According to r²SCAN+rVV10, Ca(OH)$_2$·H$_2$O (#6) (species: H2O, start: crystal) (remark: the crystal is unstable) has an energy to give off H2O of 0.51 eV per molecule.